{"formula": "N2O on Mo(110) in the presence of preadsorbed acac (2.3 ligands/nm²)", "case": "1.75 nm² cell, acac: acetylacetonate", "xc": "rev-vdW-DF2", "remark": "the layer rearranges into a higher form than its reference, and a lower one may exist; an adsorbed state may be short-lived; it may split as it lands; the layer has a lower arrangement that the search missed", "net Bader charge on the adsorbate [e]": -1.68, "work function change on adsorption [eV]": 0.10, "highest harmonic wavenumber of the adsorbate [cm-1]": 992}
{"formula": "Co(acac)3 adsorbed on Co/Si-terminated CoSi(100) precovered with 3.8 I per nm²", "case": "1.56 nm² cell, acac: acetylacetonate", "xc": "rev-vdW-DF2", "remark": "the search may have missed a lower arrangement of the layer", "net Bader charge on the adsorbate [e]": -0.66, "work function change on adsorption [eV]": -1.25, "highest harmonic wavenumber of the adsorbate [cm-1]": 3120}
{"formula": "the reaction AlH2* → AlH* + H* on Al/Cu-terminated θ-CuAl2(101)", "xc": "rev-vdW-DF2", "remark": "this method puts whole depositions too far uphill", "reaction energy (each species adsorbed separately) [eV]": -0.13}
{"formula": "magnesium oxide", "case": "manganese atom occupying a magnesium lattice site, charge +2, spin 3/2, about Oh symmetry, nucleus: Mn with 6 O at 1.93 Å, part of the defect and with the most spin", "xc": "HSE06", "remark": "transition-metal guests' couplings missed their lab check; the orbital term is left out, and may be large", "isotropic ⁵⁵Mn hyperfine coupling a [MHz]": -122, "axial ⁵⁵Mn hyperfine coupling b (A∥ = a + 2b) [MHz]": 0.00}
{"formula": "amorphous Ta50Si20N30 with one Ta atom replaced by V", "case": "mean value over the sites sampled", "xc": "RPBE on r2SCAN geometries", "remark": "not checked against measurements; a learned potential made the glass; sites were chosen for an easy hop of the host's atom", "binding energy to a neighbouring Ta vacancy (positive if they attract) [eV]": -0.17, "barrier to hop into a neighbouring Ta vacancy [eV]": 1.25, "activation energy of the vacancy hop relative to Ta's own (barrier difference less binding) [eV]": -0.40}
{"formula": "the aqueous oxidation of the Si-Si bond of Si(OH)-Si at a corner of a ten-atom cage cut from silicon and capped with H, as on a (111) face (a cluster model of silicon) by H2O2 with NH3", "case": "3 further explicit waters, etchant at 1 mol/L, its parts already together, multistep oxidation", "xc": "ωB97M-V/C-PCM//B3LYP-D4", "remark": "this method missed its lab check; no saddle was found, so a constrained structure stands in for it; in ωB97M-V/SMD it lies below a neighboring minimum, so is no barrier from that side", "Gibbs energy of the second transition state relative to the separated reactants (Si-Si breaks, 25 °C) [kJ/mol]": 56.6}
{"formula": "reaction Rh(EtCp)(CO)2* → Rh(CO)2* + (EtCp)* on Rh(111) precovered with 7.6 CO per nm²", "case": "lateral cell area: 1.57 nm²", "xc": "optB88-vdW//rev-vdW-DF2", "remark": "the same calculation in rev-vdW-DF2 missed its lab check on clean surfaces' barriers; any barrier to entering the layer is left out; only an estimate, as no saddle converged", "energy of the transition state relative to the gas-phase reactant [eV]": -0.22}
{"formula": "RuAl", "sg": "Pm-3m", "case": "H-O pair (interstitial H and interstitial O), CsCl type structure, 108-site supercell", "xc": "PBEsol on rescaled r2SCAN geometries", "remark": "not checked against measurements; only an order of magnitude, with no vibrational entropy", "log10 of the equilibrium pairing constant (the pairs' concentration over the product of the lone atoms', all per host atom, in dilute solution at 100 °C)": 0.6, "log10 of the equilibrium pairing constant (the pairs' concentration over the product of the lone atoms', all per host atom, in dilute solution at 400 °C)": 0.5}
{"formula": "interstitial O in the subsurface region of the Mo/Si-terminated tetragonal MoSi2(110) surface", "case": "1.9 × 10¹⁴ O atoms/cm², most stable position down to a depth of 2.15 Å", "xc": "rev-vdW-DF2", "remark": "a host atom moved far off its site", "height of O above the clean surface's top atoms [Å]": -0.21, "distance from O to the nearest Si [Å]": 1.75, "distance from O to the nearest Mo [Å]": 2.19, "Bader charge of O [e]": -1.31}
{"formula": "gaseous Sc(OEt)3", "case": "name: triethoxoscandium", "xc": "ωB97M-V//ωB97X-D3(BJ)", "change in the cation's energy on relaxing from the neutral's geometry [eV]": -0.58, "change in the anion's energy on relaxing from the neutral's geometry [eV]": -0.12}
{"formula": "fluorinated (001) surface of monoclinic HfO2 with a bridging F coverage of 7.6 nm⁻²", "case": "surface Hf atom (bonded to 5 O and 2 F, and to F of the adsorbate; 1.3 Å below the adsorbate-free surface's top heavy atom) beside reacted NF3 (split into NO (with O from the slab, with no bond to the surface) and 3 × F (on Hf)), coverage 0.95 × 10¹⁴ cm⁻²", "xc": "r2SCAN+rVV10", "remark": "one of several forms of this termination; the surface is metastable, as it has a lower form; other products may be lower", "shortest bond length Hf-O [Å]": 2.03, "longest bond length Hf-O [Å]": 2.34, "shortest bond length Hf-F [Å]": 2.06, "longest bond length Hf-F [Å]": 2.33, "bond length Hf-F (to the adsorbate) [Å]": 2.01}
{"formula": "surface step Ni(CH2CHCH2)* + H* → Ni* + CH3CHCH2* over Al-terminated NiAl(100)", "xc": "harmonic transition-state theory on r2SCAN+rVV10//rev-vdW-DF2", "remark": "the same calculation in rev-vdW-DF2 missed its lab check on barriers; a lower minimum lies just before the saddle", "log10 of the forward rate constant in s⁻¹ (200 °C, per site at unit coverages)": -3.5, "log10 of the forward rate constant in s⁻¹ (300 °C, per site at unit coverages)": -0.6, "log10 of the forward rate constant in s⁻¹ (400 °C, per site at unit coverages)": 1.4}